Simulation summary

HSE03 predicts that tetragonal Rh4Ni in I4/m has a density of states within about 0.2 eV of the Fermi level of 1.110 states/eV per atom. PBEsol gives tetragonal K2MoOBr5 in I4mm an energy of formation of -1.4 eV per atom. PBEsol+SOC predicts that tetragonal ordered Ti0.5Hf0.5 in P4/mmm has a density of states within about 0.2 eV of the Fermi level of 1.815 states/eV per atom. PBEsol predicts that orthorhombic TaNbGe in Fmmm (+1% uniaxial strain along [001]) (remark: without LO-TO splitting) has a top optical phonon of 305 cm⁻¹. PET-OMAD-S (machine-learned potential) gives Ga2AlB2Sb5 in R3m a volume of 24 Å³ per atom. GFN1-xTB (tight binding) gives orthorhombic MoSSe in Pnma (remark: doubtful: it relaxed to a cell whose proportions differ from the given one's by over 8%) a volume of 18 Å³ per atom. LDA predicts that Al3P2As in Imm2 has an energy of formation of -0.6 eV per atom. r²SCAN gives orthorhombic HfTi2AlC4 in Pmmm (on the lattice of HfZr2AlC4) a mean distance to the nearest neighbour of 2.288 Å and a mean distance from the Ti site to its 6 nearest neighbours of 2.309 Å. HSE12+SOC gives tetragonal YRu2GeSi in I4mm (+3% biaxial strain in the (001) plane) a volume of 17 Å³ per atom. SevenNet-l3i5 (machine-learned potential) predicts that trigonal Pd3AuInSn in P3m1 has an elastic constant C11 of 155.8 GPa, an elastic constant C12 of 127.2 GPa, an elastic constant C13 of 97.76 GPa, an elastic constant C33 of 172.5 GPa and an elastic constant C44 of 7.14 GPa. PET-OMat-S (machine-learned potential) gives trigonal BaZrV2O8 in P-3m1 (remark: without LO-TO splitting) a top optical phonon of 944 cm⁻¹. HISS gives monoclinic ordered Mg0.5Hg0.5PbTe2 in Pm a computed smallest direct gap of 1.316 eV. PET-OMat-S (machine-learned potential) gives rhombohedral CsRbHCl in R3m (+1.6% biaxial strain in the (0001) plane, other dimensions held) an energy relative to the unstrained cell of 1.281 meV/atom and a mean in-plane stress, positive in tension of 0.348 GPa. TPSS predicts that TiAl in Pmma has an energy of formation of -0.4 eV per atom. When TiAl (L10 (γ), P4/mmm) is measured, the formation enthalpy is -75.3 kJ/mol (298 K). LDA gives In2GaAl2Sb5 in Imm2 a volume of 31 Å³ per atom. GW (G₀W₀@HSE06) predicts that tetragonal Ba4BiTe2Br in I4/mmm has a computed band gap of 1.5 eV. HSE06 predicts that orthorhombic Ca4TeSeF4 in Cmmm has a lattice constant a of 5.491 Å, a lattice constant b of 12.41 Å, a lattice constant c of 5.493 Å, a density of 3.928 g/cm³, a mean distance to the nearest neighbour of 2.525 Å and a shortest distance from F to its first shell of neighbours of 2.334 Å. HSE06 gives hexagonal SrInSn in P63mc a bulk modulus of 34 GPa. PBEsol gives trigonal NaLi2LaSb2 in P-3m1 a shear modulus (Hill average) of 33.20 GPa, a Young's modulus (Hill average) of 78.55 GPa, an elastic constant C11 of 92.00 GPa, an elastic constant C12 of 17.64 GPa and an elastic constant C13 of 21.20 GPa. MACE-MPA-0 (machine-learned potential) gives Zr2ScPt3Pd3In3 in Imm2 a volume of 18 Å³ per atom. LDA predicts that orthorhombic ScPO4 in Cmmm has an energy of formation of -2.8 eV per atom. rSCAN gives monoclinic Pb2SnCdSe4 in Pm (on the lattice of Pb2SnZnSe4) a computed band gap of 1.1 eV. PBEsol gives tetragonal LaTi2Al4 in I4/mmm a volume of 19 Å³ per atom. PBEsol predicts that rhombohedral InScO3 in R3c (remark: without LO-TO splitting) has a top optical phonon of 624 cm⁻¹. PET-MAD-S 1.6 (machine-learned potential) predicts that orthorhombic Hf2ZrTaN4 in Pmm2 has a volume of 11 Å³ per atom. r²SCAN predicts that HfTaIn4 in P4/mmm (-1% biaxial strain in the (001) plane) has a lattice constant a of 4.236 Å, a lattice constant c of 7.345 Å, a density of 10.31 g/cm³, a mean distance to the nearest neighbour of 2.911 Å, a shortest distance from Ta to its first shell of neighbours of 2.996 Å and a longest distance from Ta to its first shell of neighbours of 3.082 Å. BEEF-vdW predicts that Cu4Mg2SiGeS8 in Pm has a hole mass (harmonic mean over directions) of 0.808 m_e. rVV10 gives monoclinic MoGaOI4 in C2 a density of 5.357 g/cm³, a mean distance to the nearest neighbour of 2.625 Å, a lattice constant a of 14.40 Å, a lattice constant b of 3.830 Å, a lattice constant c of 8.098 Å and a β of the conventional cell of 106.8 °. PBEsol gives monoclinic HgIn2Te2Se2 in P2 a bulk modulus of 31 GPa. r²SCAN gives triclinic ordered InAl0.5Ga0.5Se3 in P1 a computed band gap of 1.5 eV. HSE06 predicts that orthorhombic W3TiSe4Te4 in Pmm2 has a density of states within about 0.4 eV of the Fermi level of 0.230 states/eV per atom. HSE06 predicts that Ni2Si in Fm-3m (on the lattice of Ir2Si) has a density of states within about 0.2 eV of the Fermi level of 0.349 states/eV per atom, a spin polarisation near the Fermi level of 37.53 % and a largest spin moment on one atom of 0.306 μB.